First-principles data

Compound & Symmetry & Case & Method & Remark & Formation energy E$_f$ [eV] \\
\hline
SbTe$_5$ & P2/m & neutral Te on the Sb site (Te$_{\mathrm{Sb}}$), 48-atom cell, Sb-rich & DFT-PBEsol & - & 0.27 \\
MoV$_2$Ge$_6$ & C222 & neutral missing vanadium atom (Va$_{\mathrm{V}}$), 36-atom cell, from the pure elements & hybrid DFT (HSE06) & doubtful: it includes the strain energy of another functional's geometry & 2.10 \\
Y3Pd12Bi & P4/mmm & neutral Pd vacancy (site 5 of 5), 32-atom cell, from the pure elements & AM05 & doubtful: it includes the strain energy of another functional's geometry & 1.52 \\
RhNb$_3$ & Fm-3m & neutral Nb on the Rh site (Nb$_{\mathrm{Rh}}$), 32-atom cell, Nb-rich & DFT-PBEsol & - & -0.40 \\
Ca4Sn3GeN8 & R-3m & neutral N vacancy (next to 3 Ca, 1 Ge and 2 Sn), 32-atom cell, from the pure elements & r²SCAN+D3(BJ) & doubtful: it includes the strain energy of another functional's geometry & 2.69 \\
Ga$_2$In$_5$As$_3$Sb$_4$ & Cm & neutral missing Ga atom (v$_{\mathrm{Ga}}$) (next to 3 As and 1 Sb), 42-atom cell, from the pure elements & DFT-PBEsol & doubtful & 1.72 \\
PtRu$_2$Ta & P4/mmm & neutral missing Pt atom (v$_{\mathrm{Pt}}$), 32-atom cell, from the pure elements & N12 & doubtful: it includes the strain energy of another functional's geometry & 4.23 \\
Sr$_5$Ge$_2$Sb & Fmmm & neutral missing Sb atom (v$_{\mathrm{Sb}}$), 32-atom cell, from the pure elements & DFT (r2SCAN) & - & 3.86 \\